Calculated properties

We ran vdW-DF2 on CaCoIrSi₂ (space group No. 119) and found that its formation energy per atom is -0.69 eV/atom. We ran PET-OMAD-S (machine-learned potential) on Al6N5P (space group P31m) and found that its formation energy per atom is -1.22 eV/atom. When Ir₄La₄NiPd (space group No. 12) is calculated with HSE06, the formation energy per atom is -0.70 eV/atom. When CdMg₂Nd (space group No. 225) is calculated with r2SCAN, the formation energy per atom is -0.15 eV/atom. When GaSb₃Zr₂ (space group No. 115) is calculated with HSE06 (remark: doubtful: it includes the strain energy of another functional's geometry), the formation energy per atom is -0.70 eV/atom. When InZn₂ (space group No. 166) is calculated with OFR2, the formation energy per atom is 0.16 eV/atom. We ran PBEsol on YRhPtPd (space group Pmmm) and found that its formation energy per atom is -0.74 eV/atom. We ran PBEsol on Hf₃InN (space group No. 47) and found that its formation energy per atom is -0.86 eV/atom.